DFT results

PBEsol predicts that GaAl6PAs6 in Imm2 (applied [010]–[100] shear of +4.5%) (remark: doubtful) has an effective mass of electrons of 0.44 m_e.
r2SCAN predicts that Na6S5O in P31m (-1.5% biaxial strain in the (0001) plane) has a lowest zone-center optical phonon frequency (negative if imaginary) of 66.64 cm-1, an average high-frequency dielectric constant of 3.349 and a directionally averaged long-wavelength refractive index of 1.830.
AM05 predicts that PdNi in R-3m has a N(E) within ~0.2 eV of E_F of 1.609 states/eV per atom, an average Fermi velocity of 2.922 10⁵ m/s, a spin polarization near E_F of -77.46 % and a largest atomic spin magnetic moment of 0.836 μB.
In the lab, La2O3 (C-form, Ia-3) shows an optical gap of 5.6 eV (film, onset of strong absorption, UV absorption edge). LDA gives hexagonal La2O3 ((0001) plane strained biaxially by +2.25%) a calculated minimum direct energy gap of 3.832 eV.
SevenNet-0+D3(BJ) (machine-learned potential) predicts that Bi2GaTlO6 in P-6m2 has a C44 of 52.06 GPa.
PBE predicts that Mn5B2P in I4/mcm has an atomic volume of 9.7 Å³ per atom.
PBEsol predicts that TaNb2N3 in P3m1 has a cell parameter a of 3.143 Å, a c of 18.01 Å, a crystallographic density D_x of 8.811 g cm⁻³ and an average nearest-neighbor distance ⟨d_NN⟩ of 1.971 Å.
PBE predicts that ordered Ga0.5Al0.5 in R-3m has a calculated electronic band gap of 0.00 eV.